r2SCAN run on Fe2NiO3 (C2/m) finished: highest spin moment of any atom = 3.570 μ_B
PET-OMat-S (machine-learned potential) run on tetragonal SrAg2As2 (P4/nmm) finished: lowest ω_opt(Γ) (< 0 if imaginary) = 39.80 cm-1